Calculated properties

r2SCAN with HSE06 band edges gives N substituting for O in Ba$_{2}$ScO$_{3}$F (I4mm, tetragonal) (Wyckoff site 2a, x = 0, y = 0, z = 0.48) a unpaired electrons (charge +1) of 2, a unpaired electrons (charge 0) of 1 and a unpaired electrons (charge -1) of 0.00.

DFT (r2SCAN) predicts that the (100) HfAu$_{4}$Zn surface (C2/m, monoclinic) (top layer Au, then Au and HfZn) has a tensile surface stress averaged over directions of 2.3 N/m.

r2SCAN+rVV10 with HSE06 band edges predicts that Ga vacancy in GaAl2Sb3 (Cc) (remark: further charges may be stable) has a unpaired electrons (charge +1) of 0.00, a unpaired electrons (charge -1) of 0.00, a unpaired electrons (charge -2) of 1 and a unpaired electrons (charge -3) of 0.00.

DD-RSH-CAM gives a Br vacancy in Ba$_{3}$InSe$_{4}$Br (I4/mcm, tetragonal) a transition level above valence band (+1/-1) of 2.46 eV and a transition level below conduction band (+1/-1) of 1.27 eV.

DFT (r2SCAN) predicts that the (10$\bar{1}$1) Ta$_{4}$AlGeC$_{2}$ surface (P$\bar{6}$m2, hexagonal) (top layer Ta, then C and, on the other side, top layer Ge, then Ta and C) has a mean surface energy of 2.32 J/m² and a mean tensile surface stress averaged over directions of 2.3 N/m.

r2SCAN+rVV10 with HSE06 band edges gives Si on Al's site in AuAlTe2 (Ibam) (in the growth that favours it most) a formation energy with Fermi level at valence band top (charge +1) of -0.03 eV, a formation energy with Fermi level at valence band top (charge 0) of 1.14 eV and a formation energy with Fermi level at valence band top (charge -1) of 2.61 eV.

RPA+ on r2SCAN's orbitals gives Ga-vacancy-assisted migration of Ga-site Ge in gallium nitride (q = -2) (remark: this method missed its lab check) a migration barrier (within the (0 0 1) plane) of 2.63 eV.

r2SCAN+rVV10 gives AgSn2Te4 (R-3m) an exfoliation energy of 19.8 meV/Å², an exfoliation energy of 43 meV/atom, a layer states at Fermi level of 0.28 per eV per atom, a layer work function of 5.13 eV and a layer thickness between outermost nuclei of 10.43 Å.